| compound | symmetry | system | method | remark | result |
|---|---|---|---|---|---|
| one Ag atom on free-standing monolayer h-BN with a 21.8° tilt boundary of pentagons and heptagons, with N-N bonds | - | - | RPBE on r²SCAN+rVV10 geometries | not checked against measurements | barrier to pass through the sheet from where it lands (from above) 4.86 eV; barrier to pass through the sheet from where it lands (from below) 4.86 eV |
| wurtzite AlN | P63mc | H on N's site, charge +2, no free-carrier scattering, 1e20 defects/cm³, averaged over directions | HSE06 (partly with r²SCAN force constants) + T-matrix and Boltzmann transport | the same calculation in r2SCAN missed its lab check on dopants that give free carriers; the defect's scattering is probably a little low | lattice thermal conductivity at 300 K (free paths limited by boundaries to 20 nm) 27.2 W/(m K); lattice thermal conductivity at 300 K (free paths limited by boundaries to 100 nm) 54.2 W/(m K); lattice thermal conductivity at 300 K (free paths limited by boundaries to 1000 nm) 94.0 W/(m K) |
| low-density amorphous InGaZnO4 (4.75 g/cm³) | - | In atom (with a share of the trapped electrons; neighbours O at 2.20, 2.21 and 2.22 Å; nearest metal In at 2.81 Å; 2.24 Å from the defect) at an O vacancy (charge 0; the missing O was bonded to 3 In and 1 Ga; nearest metals In at 2.0 Å, Ga at 2.0 Å, In at 2.2 Å, In at 2.5 Å and Zn at 3.5 Å) | DFT-r2SCAN | such values missed their lab check, which had only other elements; a learned potential made the glass | quadrupole coupling C_Q of ¹¹⁵In -129 MHz; field-gradient asymmetry η 0.47 |
| elementary step HCHO* → HCO* + H* at the Al/Rh-terminated (110) surface of RhAl | - | - | harmonic transition-state theory on RPBE//rev-vdW-DF2 | - | log10 of the forward rate constant in s⁻¹ (200 °C) 10.3; log10 of the forward rate constant in s⁻¹ (300 °C) 10.9; log10 of the forward rate constant in s⁻¹ (400 °C) 11.3; log10 of the backward rate constant in s⁻¹ (300 °C, per site at unit coverages) 6.5; log10 of the reaction probability per collision from the gas (300 °C) -3.0 |
| IrO2 | P42/mnm | F trapped at a vacancy of Ir, F next to 2 Ir and 1 O, host O displaced off the lattice sites, including the vacancy's formation, F taken from HF with release of H2, removed Ir referred to the pure element | r²SCAN+rVV10 on rescaled r²SCAN geometries | not checked against measurements | solution energy (without zero-point energy) 7.21 eV; solution energy (with zero-point energy from r2SCAN) 7.16 eV |
| Pt(111)/a-HfO2/Pt(111) | - | O atom (bonded to 3 Hf at 2.08 to 2.53 Å and 1 Pt at 2.12 Å; 2.2 Å into the amorphous HfO2 from the electrode's outer plane) in a stack | LAK ΔSCF on r²SCAN geometries | atoms' shifts narrowly missed their lab check; one small model of the interface; the stack has a lower, rebuilt form; the shift's zero is unsure by a few tenths of an eV | core-level O 1s binding-energy shift (relative to the mean line 3 to 5.5 Å from the metal in the amorphous HfO2) -0.30 eV |
| oxygen vacancy (V_O) close to the interface between amorphous Al2O3 and amorphous InGaZn4O7 | - | 1.3 Å into the amorphous Al2O3 from interface 2, total charge +2, reaction: H in the O vacancy + H on a nearby anion → the vacancy + H2 | DFT-HSE06 | one path at one site in one model; may include a change elsewhere in the stack; the reactants have a lower arrangement; not checked against measurements | forward barrier 0.47 eV; reaction energy (final less initial state) -0.56 eV |
| decomposition of surface-bound SiHBr to surface-bound SiH and bromine adatom on Mo(111) | - | - | harmonic transition-state theory on r²SCAN+rVV10//rev-vdW-DF2 | the same calculation in rev-vdW-DF2 missed its lab check on barriers; no saddle, as the path falls straight to the products; a reactant or product has no intact minimum; further bonds break past the saddle | log10 of the backward rate constant in s⁻¹ (300 °C, per site at unit coverages) -10.4 |
| OH-terminated amorphous Ta2O5 (restructured, HF uptake of 6.3 molecules nm⁻²) | - | 1.27 nm² surface cell | r²SCAN+rVV10 | a rebuilt layer, which a real surface needn't reach; one patch of a glass that a learned potential made | number of broken back bonds in the cell 4 |
| Ru(dmbd)(CO)2 adsorbed on Ru/Si-terminated CsCl-type RuSi(110) | - | dmbd: 2,3-dimethylbutadiene | r²SCAN+rVV10//rev-vdW-DF2 | the same calculation in rev-vdW-DF2 missed its lab check | formation energy (against Ru(s), CH4(g), H2O(g) and H2(g)) 8.31 eV |
| low quartz (silicon(IV) oxide) | - | hydrogen–tin complex (H_i–Sn_Si), charge 0, spin 1/2, about C1 symmetry, nucleus: O with 2 Si at 1.62 Å, 2.97 Å from the atom with the most spin | r²SCAN on HSE06 geometries | - | quadrupole coupling eQVzz/h of ¹⁷O -5.21 MHz; net spin on the atom (in its Voronoi cell) 0.078 electrons |
| amorphous oxide with a metal composition of In:Ga:Zn = 4:1:1 | - | O atom (bonded to 3 In and 1 Ga at 2.05 to 2.42 Å), defect-free, melt-quenched sample 3 | r²SCAN with semicore states | such values missed their lab check; a learned potential made the glass | quadrupole coupling C_Q of ¹⁷O -2.65 MHz |
| hydrogen-covered silicon (001)-2×1 surface containing rebonded SB steps | - | reaction Si3H8(g) + H* → Si2H5* + SiH4(g) (exchange with a surface group; the molecule's Si atom gives one of its own H atoms to the leaving group, and takes the surface's) at a surface Si atom that is rebonded to a step, 4.73 nm² surface cell | transition-state theory on ωB97M-V//r²SCAN+rVV10 with a CCSD(T) cluster correction | not checked against measurements | log10 of the rate of crossing the barrier in s⁻¹ (from the gas at 1 Torr, per free site, 400 °C) -8.8; log10 of the rate of crossing the barrier in s⁻¹ (from the gas at 1 Torr, per free site, 600 °C) -6.4; log10 of the rate of crossing the barrier in s⁻¹ (from the gas at 1 Torr, per free site, 800 °C) -4.9; log10 of the rate of crossing the barrier in s⁻¹ (from the gas at 1 Torr, per free site, 1000 °C) -3.8; log10 of the rate constant of crossing the barrier in s⁻¹ (from the adsorbed state, 400 °C) -1.4; log10 of the rate constant of crossing the barrier in s⁻¹ (from the adsorbed state, 600 °C) 1.8 |
| Ru (0001), bare | - | reaction C5H9O2* → C5H9O* + O* at a full inhibitor layer of pivalic acid (bound by tBuCOOH → C5H9O2* + ½ H2; 3.8 per nm²), 1.57 nm² supercell | r²SCAN+rVV10 | this method missed its lab check on layers' densities and losses; the products may lie far above their lowest places | reaction energy (to the adsorbed products) 0.44 eV |
| wurtzite Al0.75Sc0.25N with O on 6.25% of the anion sites and compensating vacancies on 2.08% of the cation sites | - | (0001) film at -2% biaxial strain, one quasi-random Al35Sc12N45O3 cell | DFT (LDA) | not checked against measurements | lattice constant a 3.139 Å; lattice constant c 5.047 Å |
| Si(OEt)4 adsorbed on bare Ge(100), with buckled dimers (p(2×2)) | - | molecular adsorbate, areal density 0.78 nm⁻² | r²SCAN+rVV10 | - | deformation energy of the surface 0.11 eV; deformation energy of the adsorbate 0.28 eV; interaction energy of the deformed adsorbate and surface -1.68 eV; nonlocal dispersion term of the adsorption energy -0.69 eV |
| N-doped amorphous Ga-Zn-O (one N_O, Ga:Zn = 1:5) | - | charge -1, as a nitride ion, with N bonded to Ga at 1.84 Å, Ga at 1.85 Å, Zn at 1.96 Å, Zn at 2.08 Å | DFT-r2SCAN | a learned potential made the glass | highest harmonic wavenumber of the defect's atoms, with the host held 810 cm-1; Bader charge of that N -1.61 e |
| free-standing α-Al2O3(01-12) thin film (corundum, R-3c, 8 cation layers) | - | indexed with a = 4.8 Å, b = 4.8 Å, c = 13.0 Å, 1 × (O → NH) per 24 Å² on each surface | r²SCAN+rVV10 | not checked against measurements | mean bond length of NH bound to 3 cations (at the surface) 1.93 Å; mean Bader charge of NH bound to 3 cations (at the surface) -1.57 e; mean bond length of O bound to 3 cations (at the surface) 1.84 Å; mean Bader charge of O bound to 3 cations (at the surface) -1.66 e; mean bond length of O bound to 4 cations (at the surface) 1.92 Å; mean Bader charge of O bound to 4 cations (at the surface) -1.69 e |
| one Pd atom on a free-standing octahedral (1T) HfSe2 monolayer missing one Se atom from its upper face | - | where the adatom comes to rest from above, 2D periodic sheet model with 47 atoms | r²SCAN+rVV10 | - | highest filled level relative to the vacuum (on the atom's side) -5.95 eV; lowest empty level relative to the vacuum (on the atom's side) -4.84 eV |
| ruthenium monoaluminide (RuAl) | Pm-3m, #221 | unsupported 1.04-nm-thick nanosheet with (100) faces, made, 7-atomic-layer slab, Al termination on both surfaces, 300 K, current ∥ [010] | DFT-r2SCAN | not checked against measurements | ballistic conductance per width 10.2 G₀/nm; ballistic conductance per cross-sectional area 0.755 ×10¹⁵ S/m²; ratio to the bulk's ballistic conductance per area 0.596; ratio to the bulk's conductivity (at the same constant relaxation time) 0.603 |
| gaseous TaH2Cl | - | name: chlorodihydridotantalum | ωB97X-D3(BJ) | - | harmonic wavenumber (mode 1 of 6 in ascending order) 258 cm-1; harmonic wavenumber (mode 2 of 6 in ascending order) 339 cm-1; harmonic wavenumber (mode 3 of 6 in ascending order) 393 cm-1; harmonic wavenumber (mode 4 of 6 in ascending order) 679 cm-1; harmonic wavenumber (mode 5 of 6 in ascending order) 1826 cm-1; harmonic wavenumber (mode 6 of 6 in ascending order) 1858 cm-1 |
| gaseous AlCl(PH3) | - | name: chloro(phosphine)aluminium | ωB97X-D3(BJ) | - | zero-point energy 0.743 eV; lowest harmonic wavenumber 91 cm-1; highest harmonic wavenumber 2499 cm-1 |
| the gas-phase protolysis IrF6 + HCOOH → Ir(HCOO)F5 + HF | - | - | r²SCAN-D4//ωB97X-D3(BJ) | the same calculation in ωB97M-V missed its lab check on activation energies; strong spin-orbit coupling is left out | activation enthalpy at 298 K (from separated reactants, quartet path) 173.4 kJ/mol |
| β-Si3N4(0001) surface terminated with 6.0 OH nm⁻² and 6.0 NH nm⁻² | - | reaction Mo(cht)(CO)3 → Mo(cht)(CO)2* + CO (Mo(cht)(CO)3 = tricarbonyl(cycloheptatriene)molybdenum), 1.50 nm² supercell | rev-vdW-DF2//r²SCAN+rVV10 | not checked against measurements; the slab has a lower form | reaction energy (from the separated reactants to the adsorbed products) 0.58 eV; reaction energy (from the separated reactants to the separated products) 0.74 eV; desorption energy of the gaseous product 0.16 eV |